Simulation summary

With GGA-PBEsol, we obtain for Pt2SSe in P-4m2 (uniaxially strained by -3% along [110]) a wavenumber of the lowest-lying optical phonon at the Brillouin zone centre (negative if imaginary) of 95.98 cm-1.

With BEEF-vdW, we obtain for CdSnBr6 in R-3 a wavenumber of the lowest-lying optical phonon at the Brillouin zone centre (negative if imaginary) of 34.33 cm-1.

Calculations on YAsO3 in R3m with GGA-PBEsol yield a wavenumber of the lowest-lying optical phonon at the Brillouin zone centre (negative if imaginary) of 131.0 cm-1, a relative permittivity εr (electronic contribution, averaged over directions) of 3.491, a long-wavelength refractive index n∞ averaged over polarisation directions of 1.869 and an optical birefringence (extraordinary minus ordinary) of -0.090.

With LDA, we obtain for GaSeI in P2_1/m a wavenumber of the lowest-lying optical phonon at the Brillouin zone centre (negative if imaginary) of 37.23 cm-1.

Calculations on Mg2BeZnS4 in R3m with GGA-PBEsol yield a wavenumber of the lowest-lying optical phonon at the Brillouin zone centre (negative if imaginary) of 28.50 cm-1, a relative permittivity εr (electronic contribution, averaged over directions) of 4.905, a κl,avg (300 K) of 9.160 W m⁻¹ K⁻¹, a lattice thermal conductivity κ⊥ (normal to c) at 300 K of 11.22 W m⁻¹ K⁻¹, a Tr(κL)/3 at 300 K with zero isotopic mass variance of 9.460 W m⁻¹ K⁻¹ and a long-wavelength refractive index n∞ averaged over polarisation directions of 2.215.

Calculations on SO2 in Aea2 with HSE06+D3(BJ) yield a wavenumber of the lowest-lying optical phonon at the Brillouin zone centre (negative if imaginary) of 58.62 cm-1.

Calculations on MgCd4Se3Te2 in R3m with PET-MAD-S 1.6 (machine-learned potential) yield a wavenumber of the lowest-lying optical phonon at the Brillouin zone centre (negative if imaginary) of 22.85 cm-1, a κl,avg (300 K) of 4.408 W m⁻¹ K⁻¹, a lattice thermal conductivity κ⊥ (normal to c) at 300 K of 4.722 W m⁻¹ K⁻¹ and a Tr(κL)/3 at 300 K with zero isotopic mass variance of 4.515 W m⁻¹ K⁻¹.

Calculations on Cd2HgZnS4 in P-4m2 with GGA-PBEsol yield a wavenumber of the lowest-lying optical phonon at the Brillouin zone centre (negative if imaginary) of 27.11 cm-1.

With rVV10, we obtain for CSe in Pnma (under an applied pressure of 1 GPa) a wavenumber of the lowest-lying optical phonon at the Brillouin zone centre (negative if imaginary) of -65.92 cm-1.

With PET-OMAD-S (machine-learned potential), we obtain for Pb3SnS3Se in R3m a wavenumber of the lowest-lying optical phonon at the Brillouin zone centre (negative if imaginary) of 34.28 cm-1.

Calculations on Au4Cu in I4/mmm with HSE yield a wavenumber of the lowest-lying optical phonon at the Brillouin zone centre (negative if imaginary) of 46.79 cm-1.

With r²SCAN, we obtain for GaBAs2 in P-4m2 (under an applied pressure of 3 GPa) a wavenumber of the lowest-lying optical phonon at the Brillouin zone centre (negative if imaginary) of 120.4 cm-1, a κl,avg (300 K) of 64.86 W m⁻¹ K⁻¹, a lattice thermal conductivity κ⊥ (normal to c) at 300 K of 69.59 W m⁻¹ K⁻¹ and a Tr(κL)/3 at 300 K with zero isotopic mass variance of 68.70 W m⁻¹ K⁻¹.

Calculations on Rb2CN2 in C2/m with PET-MAD-S 1.6 (machine-learned potential) yield a wavenumber of the lowest-lying optical phonon at the Brillouin zone centre (negative if imaginary) of 52.09 cm-1.

Calculations on Y4C2SbAs in P-6m2 with GGA-PBEsol yield a wavenumber of the lowest-lying optical phonon at the Brillouin zone centre (negative if imaginary) of 62.50 cm-1.

Calculations on HfGe3O8 in C2/m with GGA-PBEsol yield a wavenumber of the lowest-lying optical phonon at the Brillouin zone centre (negative if imaginary) of 67.63 cm-1, a κl,avg (300 K) of 10.30 W m⁻¹ K⁻¹ and a Tr(κL)/3 at 300 K with zero isotopic mass variance of 10.46 W m⁻¹ K⁻¹.

With GGA-PBEsol, we obtain for In4P3Bi in P-43m a wavenumber of the lowest-lying optical phonon at the Brillouin zone centre (negative if imaginary) of 42.37 cm-1.

With GGA-PBEsol, we obtain for Hf2GaN in P6_3/mmc (uniaxially strained by +1% along [1-100]) a wavenumber of the lowest-lying optical phonon at the Brillouin zone centre (negative if imaginary) of 57.58 cm-1.

With HSE, we obtain for Sm2ZnIn in P4/mmm (remark: doubtful: the cells may be in different spin or electronic states, so their differences needn't come from the stated change) a wavenumber of the lowest-lying optical phonon at the Brillouin zone centre (negative if imaginary) of -94.99 cm-1.

With GGA-PBEsol, we obtain for WPdPt in Cmcm ((100) biaxial strain, ε = +3.6%) a wavenumber of the lowest-lying optical phonon at the Brillouin zone centre (negative if imaginary) of 71.19 cm-1.

Calculations on HfTaN in P3m1 with GGA-PBEsol yield a wavenumber of the lowest-lying optical phonon at the Brillouin zone centre (negative if imaginary) of 108.5 cm-1, an e-ph resistivity at 300 K (I ∥ ab) of 25.18 μΩ·cm, a c-axis electron-phonon resistivity at 300 K of 15.69 μΩ·cm, an electron-phonon coupling constant λ of 0.220 and a 300 K electron mean free path of 12.54 nm.

With PET-OMAD-S (machine-learned potential), we obtain for Y2ZnAl in Imm2 a wavenumber of the lowest-lying optical phonon at the Brillouin zone centre (negative if imaginary) of 87.45 cm-1.

Calculations on Mg2Ag6B in Fm-3m with GGA-PBEsol yield a wavenumber of the lowest-lying optical phonon at the Brillouin zone centre (negative if imaginary) of 65.64 cm-1, an electron-phonon coupling constant λ of 0.422 and a 300 K electron mean free path of 9.438 nm.

With GGA-PBEsol, we obtain for In3GaP4 in Pm a wavenumber of the lowest-lying optical phonon at the Brillouin zone centre (negative if imaginary) of 50.88 cm-1.

Calculations on Ti3GaB in Pm-3m with LDA yield a wavenumber of the lowest-lying optical phonon at the Brillouin zone centre (negative if imaginary) of 152.9 cm-1.